| Crystal | Symmetry | System | Functional | Reductive stability limit versus lithium metal [V] | Q<sub>red</sub> (first step, Li uptake) [mAh/g] |
|---|---|---|---|---|---|
| potassium hexachloroplumbate | P2<sub>1</sub>/c | metal: Li | r2SCAN+rVV10 | 3.87 | 108 |